Simulation summary

Within r2SCAN+rVV10, Cs₂PmSe₄U [No. 10] is found to have a U-site m_spin magnitude (incl. SOC, excl. 4f moments) of 2.53 Bohr magnetons and a total spin magnetization (SOC included, 4f moments excluded) of 2.90 μB per formula unit.